With ωB97X-D3(BJ), we obtain for the product complex of the gas-phase silylation Ir(C2H4)2Cp + SiH4 → Ir(C2H4)2(SiH3) + CpH (singlet) an entropy change from the isolated reactants at 298 K and 1 bar of -167.0 J/(mol K), a C–Si bond length (additional bond between the reactants) of 2.82 angstrom, a Mayer bond order of the extra carbon–silicon bond connecting the two reactant fragments of 0.13 and a Hirshfeld charge of the first reactant fragment of 0.11 e.
With scalar-relativistic ωB97M-V, we obtain for a pair of neutral Sr and Sn atoms in vacuum (lowest electronic state found, head-on collision, by centre-of-mass energy) (remark: not checked against measurements) a r_min(E = 1000 eV) of 0.692 angstrom and a r_min(E = 3000 eV) of 0.4863 angstrom.
With r²SCAN ΔSCF on r²SCAN+rVV10 geometries, we obtain for an N atom (bonded to 2 C and Hf, and to Ti of the surface; N-C 1.47 Å, N-Hf 2.16 Å, N-surface Ti 2.29 Å) of intact adsorbed HfCp(NMe2)3 on bare, unpassivated (100) TiN (coverage 0.86 per nm²) (remark: its lab check passed, but had no case like this) a N 1s CLS in the initial-state approximation, relative to the substrate peak of 1.23 eV.
With r²SCAN+rVV10, we obtain for H2 adsorbed on silanol-terminated α-quartz SiO2(0001), 9.7 geminal Si–OH nm⁻² (coverage 0.70 per nm², intact) a d_min(H_ads···Si_surf), nonbonded of 3.28 angstrom and a largest H-H bond length change upon adsorption of 0.003 angstrom.
Calculations on aqueous [Sn(NO3)(OH)3(H2O)2] (octahedral, singlet, ligand bound by 1 O; ligand, in any protonation state: nitrate) with ωB97M-V/SMD//B3LYP-D4 with no outer waters yield a Wiberg index of the tin–oxygen bond to the ligand of 0.35, a lowest Wiberg index between tin and a hydroxo ligand of 0.63, a highest Wiberg bond index (WBI) between Sn and a hydroxide ligand of 0.65, a smallest Wiberg bond order among the Sn–OH2 bonds of 0.29 and a largest Wiberg index between tin and any aqua ligand of 0.30.
Calculations on a near-interface Si dangling bond with three O back-bonds at SiO2/Si(110) (4.3 Å into the amorphous SiO2 from interface 2) with HISS (remark: one site in one model; the same calculation in HSE06 missed its lab check) yield a U_eff (q = 0) of 1.32 eV.
With optB86b-vdW on r²SCAN geometries, we obtain for a Co interstitial defect (Co_i) in dititanium nitride (Ti2N) (space group P42/mnm) (remark: not checked against measurements) a Co defect formation energy (reference: elemental bulk Co) of 2.53 eV.
With spin-polarized r²SCAN+rVV10 on geometries relaxed without spin, we obtain for a ferroelectric o-phase (Pca21) ZrO2 (001) layer between two grounded Ti-terminated TiN (111) contacts (6 cation planes thick, rock-salt TiN strained to fit the film, abrupt single-domain model, polarization counted from cubic fluorite) (remark: the same calculation in HSE06 missed its lab check; the film is so thin that its interfaces distort its middle) a Φn (P pointing away from the interface) of 0.60 eV, an electron barrier height for polarization directed toward the interface of 0.35 eV, a hole barrier height for polarization directed away from the interface of 3.75 eV and an EF − EV at the interface that the polarisation points towards of 3.99 eV.
With RPBE//rev-vdW-DF2, we obtain for the reaction Ti(N(CH3)2)(Cp)* → Ti(N(CH3)2)* + (Cp)* on Si-terminated TiSi(210) (axes b < c < a) a forward activation barrier from the adsorbed reactant of 2.14 eV.
Calculations on the gas-phase reaction SiH2(NMe3) → SiH2 + NMe3 with a collision-limit estimate on PBE0-D3(BJ) (remark: not checked against measurements) yield a log10 of an upper bound on the high-pressure rate constant in s⁻¹ at 200 °C of 1.7, a log10 of an upper bound on the high-pressure rate constant in s⁻¹ at 300 °C of 4.5 and a log10 of an upper bound on the high-pressure rate constant in s⁻¹ at 400 °C of 6.4.
Calculations on SiH2Cl(ads) → SiH2(ads) + Cl(ads) on the Rh(211) surface with harmonic transition-state theory on RPBE//rev-vdW-DF2 (remark: a bond is so stretched that an adsorbate may be little more than its pieces) yield a log10(kf/s⁻¹) at 200 °C of 11.8, a log10(kf/s⁻¹) at 300 °C of 11.9 and a log10(kf/s⁻¹) at 400 °C of 11.9.
Calculations on Ru2Si (space group Pnma) (0.2 at.% excess Ru) with RPBE + dilute-defect thermodynamics (remark: the same calculation in r2SCAN missed its lab check on diffusion in compounds) yield a total effective barrier to diffusion via V_Ru in the a direction at 300 °C, formation and migration included of 3.38 eV and a total effective barrier to diffusion via V_Si in the a direction at 300 °C, formation and migration included of 4.04 eV.
With PBE0-D3(BJ)//ωB97X-D3(BJ), we obtain for gaseous CF3OCF=CF2 (name: perfluoro(methyl vinyl ether)) an ionization energy without geometry relaxation of 10.39 eV and an ionization energy (adiabatic) of 9.31 eV.
With rev-vdW-DF2, we obtain for a vdW bilayer of GaSe with zero twist angle and AbbA BccB stacking (sites lettered from the bottom, anions in capitals, doped by two symmetric gates, carriers at 300 K, atoms held fixed) (remark: not checked against measurements; rough if the carriers fill a light pocket) an EF − E_VBM at a hole doping of 3×10¹³ cm⁻² of 20 meV, an EF − E_VBM at a hole doping of 1×10¹³ cm⁻² of 54 meV, an EF − E_VBM at a hole doping of 0.3×10¹³ cm⁻² of 88 meV, an EF − EC at n = 0.3×10¹³ cm⁻² of 68 meV, an EF − EC at n = 1×10¹³ cm⁻² of 158 meV and an EF − EC at n = 3×10¹³ cm⁻² of 303 meV.
Calculations on a free-standing HfO2 slab (parent phase: antipolar orthorhombic Pbca, orientation: (210), cation layers: 7) (indexed on a 10.0 × 5.2 × 5.0 Å cell, bare) with r²SCAN+rVV10 (remark: not checked against measurements) yield a separation of cation layers 1 and 2 (layer 1 at the face with the higher vacuum level) of 1.824 angstrom, a separation of cation layers 2 and 3 (layer 1 at the face with the higher vacuum level) of 1.658 angstrom, a separation of cation layers 3 and 4 (layer 1 at the face with the higher vacuum level) of 2.036 angstrom, a separation of cation layers 4 and 5 (layer 1 at the face with the higher vacuum level) of 1.506 angstrom, a separation of cation layers 5 and 6 (layer 1 at the face with the higher vacuum level) of 2.209 angstrom and a separation of cation layers 6 and 7 (layer 1 at the face with the higher vacuum level) of 1.280 angstrom.
With r²SCAN, we obtain for an O atom (bonded to 1 In and 3 Zn; 3.39 Å from the defect) at an O vacancy holding one H (charge -1; as H on metal; the missing O was bonded to 1 In and 3 Zn; nearest metals Zn at 2.0 Å, Zn at 2.1 Å, Zn at 2.4 Å, In at 2.5 Å and Zn at 3.1 Å) in a-In-Zn-O (cation ratio In:Zn = 1:3) (remark: such values missed their lab check; a learned potential made the glass; it may ionize in a larger cell; metals trap two of the electrons, and in HSE06 such forms are almost never as stable as charge +1; includes a lasting rearrangement of the glass) a ¹⁷O quadrupolar coupling constant C_Q of 2.26 MHz and an electric field gradient asymmetry parameter of 0.04.
With DD-r²SCAN, we obtain for W on a lattice site (W_Si) in c-silicon (in its lowest form at each charge) a relaxation volume ΔV_rel of the 0 charge state of 6.4 Å³, a strain derivative of the formation energy in charge state 0 under tensile biaxial strain in the (001) plane of -50 meV/% and a ∂E_form/∂ε for [110] uniaxial loading with free lateral relaxation, tensile strain positive, charge 0 of -23 meV/%.
Calculations on Mg-doped wurtzite Al0.67Sc0.33N with 6.25% cation substitution and compensating N vacancies on 2.08% of N sites (stress-free, one quasi-random Al29Sc16Mg3N47 cell) with r²SCAN (remark: the same calculation in r2SCAN+rVV10 missed its lab check) yield an ordinary component of the high-frequency dielectric tensor, E ⊥ c of 5.03 and an ion-clamped dielectric constant parallel to c of 5.31.
With r²SCAN+rVV10, we obtain for polar orthorhombic (Pca21) HfO2 with Sr on 3.12% of the cation sites and compensating vacancies on 1.56% of the O sites (clamped to the polar phase's (111) plane at -2% biaxial strain, in its own lowest orientation, one quasi-random Hf31SrO63 cell) (remark: not checked against measurements) an energy relative to the polar orthorhombic Pca2_1 film of 0.0 meV per formula unit.
With r²SCAN+rVV10, we obtain for Hf0.5Zr0.5O2 in the tetragonal P42/nmc phase with 3.12% cerium substitution on the cation sublattice (stress-free, one quasi-random Zr16Hf15CeO64 cell) a Ce effective coordination number of 7.6, a mean interatomic distance from Ce to its bonded neighbors of 2.289 angstrom, a Hf effective coordination number of 6.6, a mean interatomic distance from Hf to its bonded neighbors of 2.141 angstrom, a Zr effective coordination number of 6.7 and a mean interatomic distance from Zr to its bonded neighbors of 2.156 angstrom.
With rev-vdW-DF2, we obtain for the surface step MoH* + H* → Mo* + H2* over Si-terminated Mo5Si3(110) (remark: this method missed its lab check; only an estimate, as no saddle converged; the top lies below the separated reactants or products) an Ea relative to separately adsorbed reactants of 1.00 eV.
With HSE, we obtain for P42/nmc ZrO2 containing 12.5 cation% La, 6.25 cation% Si and compensating vacancies on 3.12% of O sites (stress-free, one quasi-random Zr26La4Si2O62 cell) (remark: the same calculation in r2SCAN+rVV10 missed its lab check; the tetragonal cell is distorted, and is tetragonal only on average) an εr^S (static, mean) of 28.4, a lowest eigenvalue of the clamped static dielectric tensor of 26.8, a second-largest principal static permittivity at constant strain of 28.1 and a largest eigenvalue of the static dielectric tensor at fixed strain of 30.3.
With RPBE + harmonic transition-state theory on rescaled r²SCAN geometries and vibrations, we obtain for diffusion of interstitial H in titanium aluminide (TiAl) (space group P4/mmm) (no tunneling, in the fastest direction, within the (001) plane) (remark: not checked against measurements; run without spin, though r2SCAN would give the crystal moments) a log₁₀[D(100 °C)/(m² s⁻¹)] of -13.0, a log₁₀[D(400 °C)/(m² s⁻¹)] of -9.9, a log₁₀[D(800 °C)/(m² s⁻¹)] of -8.5, a diffusion Ea (local Arrhenius slope, 400 °C) of 0.51 eV and a common logarithm of the diffusion frequency factor D₀ in m²/s at 400 °C of -6.1.
Calculations on gaseous SiEtCl3 (name: trichloro(ethyl)silane) with ωB97M-V//ωB97X-D3(BJ) yield a C 2p AO contribution to the ionized MO (vertical ionization) of 41 %, a Cl 3p AO contribution to the ionized MO (vertical ionization) of 41 %, a H 1s AO contribution to the ionized MO (vertical ionization) of 10 % and a root-mean-square orbital radius r_rms of the electron removed by vertical ionization of 2.2 angstrom.
Calculations on gas-phase Se(NCO)⁺ production via e⁻ + Se(NCO)2 → Se(NCO)⁺ + NCO + 2e⁻ with r²SCAN-D4//ωB97X-D3(BJ) (remark: not checked against measurements) yield a thermochemical threshold at 0 K of 11.33 eV.
With ωB97M-V//r²SCAN+rVV10, we obtain for the etch reaction NiCl2(s) + 2 CH4(g) → Ni(CH3)2(g) + 2 HCl(g) of bulk crystalline NiCl2 (space group R-3m) (remark: only r2SCAN+rVV10 has a lab check's verdict; another spin state is close in energy) a ΔE_rxn per atom removed (overall reaction) of 6.43 eV.
Calculations on intralayer Ni interstitial in free-standing monolayer 2H-MoTe2 with rev-vdW-DF2 yield a favored charge state with the Fermi energy at the gap centre of 0.00 e.
Calculations on the gas-phase dissociative ionization e⁻ + tBuNHNH2 → (CH3)3CNNH2⁺ + H + 2 e⁻ (parent molecule: tert-butylhydrazine) with CCSD(T)//ωB97X-D3(BJ) yield a thermochemical threshold at 0 K of 9.95 eV.
Calculations on Mn at the coincidence boundary between Cu (001) and TiN (001) (one solute atom per 0.83 nm², matched at 13:9 surface cells, rotated by 33.7°, TiN strained by 1.5% and 1.5%) with RPBE (remark: the same calculation in r2SCAN missed its lab check; an idealized interface, with no sites tried inside the TiN) yield a solute-induced change in the work of separation per solute atom in the Rice-Wang model, solute on the TiN side after fracture (negative = embrittling) of 2.39 eV.
Calculations on the fourth transition state in the aqueous cleavage of the Si-N bond of Si(NHSiH3)2(NH2)-NHSiH3 (a cluster model of silicon nitride) by HF2⁻ (3 further explicit waters, etchant at 1 mol/L, associative path; at this point: Si-N breaks) with B3LYP-D4/C-PCM yield a silicon–nitrogen separation along the bond to the leaving group of 2.511 angstrom and a magnitude of the imaginary frequency ν‡ of 121 cm⁻¹.
With B3LYP-D4/C-PCM, we obtain for the first transition structure for scission of the Ga-O bond of Ga(OH)F(H2O)-OGa(OH)2(H2O), a molecular model of Ga2O3, by the F⁻ ion in water (3 further explicit waters, etchant at 1 mol/L, a path on which the metal first binds the new group; at this point: Ga-F forms and H transfer) a gallium–oxygen separation along the bond to the leaving group of 1.919 angstrom, a magnitude of the imaginary frequency ν‡ of 58 cm⁻¹, a length of the forming Ga–F bond of 2.782 angstrom and an entering group–reaction centre–leaving group angle of 78 deg.
With r²SCAN + Boltzmann transport with a constant mean free path, we obtain for L12 MgAg3 (space group Pm-3m) (r2SCAN structure) (remark: not checked against measurements) a Δρ⊥/ρ0 (orbital, averaged over three axes, Bλ = 100 T·nm) of 2.5 %, a Δρ⊥/ρ0 (orbital, averaged over three axes, Bλ = 1000 T·nm) of 40 %, a longitudinal orbital MR ratio [ρ(B) − ρ(0)]/ρ(0) at Bℓ = 100 T nm, three-axis mean of 1.1 % and a longitudinal orbital MR ratio [ρ(B) − ρ(0)]/ρ(0) at Bℓ = 1000 T nm, three-axis mean of 14 %.